Computed values

- Sr$_{3}$LaAlNb$_{4}$SiO$_{14}$ [P2$_{1}$]: DD-RSH-CAM with spin-orbit coupling computed E$_{g}$^dir − E$_{g}$ (DD-RSH-CAM) 0.13 eV
- Cs$_{2}$ZnSnSe$_{4}$ [C2/c]: HSE06 computed lowest direct bandgap 1.90 eV
- Cs$_{11}$KMg$_{2}$Ge$_{16}$ [P2$_{1}$], (001) surface: r²SCAN surface energy 0.22 J/m²
- YPd2Sn [Fm-3m], (110) surface: r²SCAN electron work function 3.45 eV
- CaScHf$_{3}$N$_{5}$ [C2/m], (100) surface: r²SCAN surface energy 1.05 J/m²
- Bi$_{3}$GeVMoO$_{12}$ [Fdd2]: r²SCAN shear modulus 31 GPa, elastic modulus (E) 85 GPa
- ZrW$_{2}$O$_{8}$ [P$\bar{1}$]: r2SCAN+rVV10 total magnetic moment per atom 0.00 μB/atom
- Cs$_{2}$CoAl$_{4}$Si$_{2}$ [I4/mmm]: r2SCAN+rVV10 shear modulus 28 GPa, elastic modulus (E) 65 GPa
- AgBe2InTe4 [I-4], interstitial H: the study of a defect (r2SCAN+rVV10, against HSE06's band edges) energy of formation of the defect with the Fermi energy at the gap centre, in the growth limit that favours it 1.96 eV
- Sr$_{3}$Te$_{2}$S [P$\bar{3}$m1], (01$\bar{1}$2) surface: r2SCAN+rVV10 ionization potential (IP) 4.50 eV
- BiIr4O14Pb3 [R-3m, rhombohedral]: r²SCAN total magnetic moment per atom 0.00 μB/atom
- Ti$_{2}$Be$_{3}$Ga [P6$_{3}$/mmc]: r²SCAN formation energy from the elements -0.35 eV atom⁻¹
- CuReO$_{4}$ [P2/c]: r²SCAN formation energy from the elements -1.44 eV atom⁻¹
- La$_{5}$Bi$_{3}$ [P6$_{3}$/mcm]: r2SCAN+rVV10 shear modulus 28 GPa, elastic modulus (E) 72 GPa
- SrMg$_{2}$As$_{2}$ [Pnma]: r²SCAN bulk elastic modulus 49 GPa
- Pb$_{3}$In$_{2}$Te$_{3}$I$_{2}$ [Cmcm], (010) surface: r²SCAN ionization potential (IP) 4.01 eV